{"compound": "KNaPdSe2", "space_group": "Cmc2_1", "system": "silver-for-palladium substitution, 1/6 substitution", "method": "r2SCAN meta-GGA", "net spin magnetisation per cell [μB]": 1, "largest on-site spin moment [μB]": 0.183}
{"compound": "α-SrTa2O6", "system": "indium-for-strontium substitution, 1/4 substitution", "method": "r2SCAN meta-GGA", "remark": "doubtful: two programs disagree under PBEsol", "net spin magnetisation per cell [μB]": 1, "largest on-site spin moment [μB]": 0.322}
{"compound": "chalcopyrite ZnSnAs2", "space_group": "I-42d", "system": "tantalum-for-zinc substitution, x_Ta = 10%", "method": "r2SCAN meta-GGA", "net spin magnetisation per cell [μB]": 1.074, "largest on-site spin moment [μB]": 0.543}
{"compound": "MgCdIn4O8", "space_group": "R3m", "system": "neutral indium vacancy (4-fold site), 28-atom host supercell", "method": "r2SCAN+D4", "net spin magnetisation per cell [μB]": 3, "largest on-site spin moment [μB]": 0.571}
{"compound": "Mn2Cr3AlS8", "space_group": "R-3m", "system": "neutral sulfur vacancy (next to 1 Al, 2 Cr and 1 Mn), 28-atom host supercell", "method": "r2SCAN meta-GGA", "net spin magnetisation per cell [μB]": 2, "largest on-site spin moment [μB]": 4.651}
{"compound": "Rb2Mn3S4", "space_group": "Ibam", "system": "neutral O interstitial, 36-atom cell", "method": "DFT (PBEsol)", "remark": "not the ground state; doubtful: it relaxed to a cell whose proportions differ from the given one's by over 8%", "net spin magnetisation per cell [μB]": 56, "largest on-site spin moment [μB]": 4.220}
{"compound": "orthorhombic LaInO3", "space_group": "Pnma", "system": "Re substituting for In, 25% Re", "method": "WC", "net spin magnetisation per cell [μB]": 2, "largest on-site spin moment [μB]": 1.429}
{"compound": "Mg3MoN4", "space_group": "Pmn2_1", "system": "gallium-for-magnesium substitution (site 1 of 2), 1/12 substitution", "method": "TASK", "net spin magnetisation per cell [μB]": 1, "largest on-site spin moment [μB]": 0.271}
{"compound": "zinc-blende MgSe", "space_group": "F-43m", "system": "chromium-for-magnesium substitution, x_Cr = 6.25%", "method": "HSE06 hybrid DFT", "net spin magnetisation per cell [μB]": 4, "largest on-site spin moment [μB]": 3.684}
{"compound": "In3Se4", "space_group": "R-3m", "system": "nickel-for-indium substitution (3-fold site), 1/12 substitution", "method": "r2SCAN+rVV10", "remark": "doubtful", "net spin magnetisation per cell [μB]": 1.751}
{"compound": "LaAuS2", "space_group": "Pbcm", "system": "phosphorus-for-sulfur substitution (5-fold site), 1/16 substitution", "method": "DFT (PBEsol)", "remark": "doubtful", "net spin magnetisation per cell [μB]": 0.181, "largest on-site spin moment [μB]": 0.036}
{"compound": "LiLuS2", "space_group": "R-3m", "system": "phosphorus-for-sulfur substitution, 1/14 substitution", "method": "r2SCAN meta-GGA", "net spin magnetisation per cell [μB]": 1}
{"compound": "scheelite-type LuVO4", "system": "titanium-for-lutetium substitution, 1/4 substitution", "method": "r2SCAN meta-GGA", "net spin magnetisation per cell [μB]": 1, "largest on-site spin moment [μB]": 0.712}
{"compound": "ordered Mg0.2Cd0.8O", "space_group": "I-4", "system": "nitrogen-for-oxygen substitution (next to 4 Cd), 1/20 substitution", "method": "DFT (PBEsol)", "net spin magnetisation per cell [μB]": 1.074, "largest on-site spin moment [μB]": 0.395}
{"compound": "Li2CaMgCl6", "space_group": "R3", "system": "scandium-for-calcium substitution, 1/4 substitution", "method": "DFT (PBEsol)", "net spin magnetisation per cell [μB]": 1, "largest on-site spin moment [μB]": 0.669}
{"compound": "calcite-type MnCO3", "system": "neutral carbon vacancy, 40-atom host supercell", "method": "r2SCAN+rVV10", "net spin magnetisation per cell [μB]": 2, "largest on-site spin moment [μB]": 4.565}